First-principles data

Formula & Space group & System & Functional & Result \\
\hline
BaYBSe4 & P21/m & substitutional I impurity at the Se site (I(Se)) (site 1 of 3), 1-in-16 replacement & optB88-vdW & net spin moment of the cell 1 μB; largest spin moment on one atom 0.311 μB \\
intermetallic Zr3CoAl3Sn2 & P31m & neutral vacant Al site (Va(Al)), supercell of 27 atoms & HSE06 & density of states within about 0.4 eV of the Fermi level 0.388 states/eV per atom; spin polarisation near the Fermi level 12.25 %; net spin moment of the cell 4.497 μB; largest spin moment on one atom 1.532 μB \\
K5AuI4 & I4/mmm & (110) surface, 13.9 Å film & r2SCAN & ionization energy 5.47 eV \\
intermetallic TiRuRhZn & P4mm & (1 1 0) face, film 4.3 angstroms in thickness & HSE06 & calculated band gap 0.00 eV \\